Calculated properties

Within rev-vdW-DF2, the band of the rock of CH3 bonded to Si (the highest in wavenumber of 3 such; 3 modes per cell) at the reacting site after the step SiMe3(NMe2) → SiMe3* + NMe2* on clean silicon (100) surface with p(2×2) dimer buckling (1.2 nm² per periodic cell) (remark: not checked against measurements; the product may have lower forms) is found to have a per-cell infrared absorption intensity for light polarized normal to the surface of 48 km/mol. The band of the antisymmetric Mo-Cl stretch of Cl bonded to Mo (mixed with the skeletal bend at Mo bonded to four Cl and two O; skeletal bend at Si bonded to four O; 2 modes per cell) at the reacting site before the step O-H* + O-MoCl4* → (O)2MoCl3* + HCl (earlier: MoCl5 binds at O-H and loses Cl as HCl) on amorphous SiO₂ surface with 4.1 OH groups per nm² (1.5 nm² per periodic cell) was studied in r2SCAN+rVV10 (remark: not checked against measurements; one small patch, and a learned potential made the glass; less sure, as it couples to atoms that were held), where its per-cell infrared absorption intensity for light polarized normal to the surface equals 6.7 km/mol. The band of the scissor of NH2 bonded to Al (2 modes per cell) at the reacting site before the step N-H* + SiMe3(NMe2) → N-SiMe3* + HNMe2 on AlN(10-10), with one NH2 on each top Al and one H on each top N (0.9 nm² cell) was studied in PBEsol (remark: not checked against measurements), where its per-cell infrared absorption intensity for light polarized normal to the surface equals 31 km/mol. Within PBEsol, the band of the bend of OH bonded to two Al (one mode per cell) at the reacting site after the step O-HfCl3* + H2O → O-HfCl2(OH)* + HCl (earlier: HfCl4 binds at O-H and loses Cl as HCl) on hydroxylated α-Al₂O₃(0001) surface with 15.3 bridging OH groups per nm² (1.4 nm² per periodic cell) (remark: not checked against measurements; the product may have lower forms; rough, from few k-points) is found to have an integrated IR absorption intensity per cell, summed over both in-plane polarisations of 310 km/mol.